Calculated properties

| compound | system | functional | mean distance from Si to 4 O neighbours (for the defect's Si) [Å] | net spin moment [μB] |
|---|---|---|---|---|
| m-ZrO$_{2}$ | Y–Si complex (Y$_{\mathrm{Zr}}$–Si$_{\mathrm{Zr}}$), charge -1, C1 symmetry | r2SCAN | 1.656 | 0 |